Relaxed structures from a DFT study of gaseous Ni(OH)(dmamp); name: (1-dimethylamino-2-methyl-2-propoxo)(hydroxo)nickel

They can include metastable forms and fragments. An ion may have rearranged or come apart. Learned potentials proposed many of the starting structures.

The neutral form of Ni(OH)(dmamp) (6 C, 15 H, 1 N, 1 Ni and 2 O atoms, triplet), relaxed in ωB97X-D3(BJ):
25
pbc="F F F"
Ni -1.553 -0.859 -0.902
O -1.547 -2.188 -2.111
H -2.396 -2.567 -2.357
O -1.783 0.372 0.381
C -0.606 0.844 0.996
C -0.359 0.045 2.284
C -0.789 2.324 1.351
C 0.566 0.738 -0.018
N 0.48 -0.479 -0.856
C 0.955 -0.243 -2.227
C 1.187 -1.637 -0.291
H -1.179 0.242 2.991
H 0.593 0.322 2.766
H -0.357 -1.037 2.089
H 0.124 2.753 1.798
H -1.614 2.433 2.07
H -1.045 2.9 0.448
H 0.479 1.595 -0.701
H 1.553 0.804 0.476
H 0.779 -1.148 -2.823
H 2.032 0.012 -2.238
H 0.388 0.584 -2.677
H 2.278 -1.457 -0.269
H 0.843 -1.833 0.73
H 0.971 -2.519 -0.909

The cation of Ni(OH)(dmamp) (6 C, 15 H, 1 N, 1 Ni and 2 O atoms, charge +1, doublet), relaxed in ωB97X-D3(BJ):
25
pbc="F F F"
Ni -1.148 -1.368 -0.703
O -2.18 -1.609 -2.028
H -2.497 -1.058 -2.751
O -0.209 -1.619 0.677
C 0.617 -0.557 1.191
C 2.073 -0.859 0.833
C 0.44 -0.519 2.708
C 0.038 0.715 0.559
N -0.558 0.409 -0.799
C -1.688 1.343 -1.062
C 0.44 0.514 -1.9
H 2.389 -1.779 1.343
H 2.726 -0.038 1.167
H 2.224 -1.012 -0.244
H 1.017 0.313 3.141
H 0.803 -1.458 3.15
H -0.62 -0.394 2.976
H -0.796 1.068 1.18
H 0.762 1.537 0.451
H -2.062 1.196 -2.082
H -1.321 2.376 -0.956
H -2.496 1.163 -0.341
H 0.815 1.548 -1.938
H 1.274 -0.171 -1.721
H -0.043 0.26 -2.851

The anion of Ni(OH)(dmamp) (6 C, 15 H, 1 N, 1 Ni and 2 O atoms, charge -1, doublet), relaxed in ωB97X-D3(BJ):
25
pbc="F F F"
Ni -1.587 -0.889 -0.955
O -1.724 -2.346 -2.153
H -2.063 -3.116 -1.683
O -1.794 0.68 0.184
C -0.653 0.921 0.912
C -0.556 -0.043 2.12
C -0.657 2.367 1.452
C 0.594 0.787 -0.016
N 0.533 -0.423 -0.843
C 0.891 -0.202 -2.238
C 1.281 -1.551 -0.309
H -1.393 0.166 2.805
H 0.394 0.051 2.682
H -0.677 -1.08 1.771
H 0.26 2.615 2.021
H -1.529 2.503 2.113
H -0.758 3.074 0.612
H 0.564 1.653 -0.694
H 1.552 0.837 0.546
H 0.662 -1.114 -2.809
H 1.969 0.057 -2.358
H 0.277 0.612 -2.649
H 2.38 -1.381 -0.369
H 1.014 -1.725 0.74
H 1.019 -2.453 -0.884
